Simulation summary

TiCuP (space group #62) | r2SCAN | bulk modulus 167 GPa
TiMnRuSb (space group #216) | r2SCAN | bulk modulus 218 GPa
La2ZrO5 (space group #62) | r2SCAN | bulk modulus 144 GPa
C12H10B2N2O2 (space group #14) | r2SCAN+rVV10 | bulk modulus 15 GPa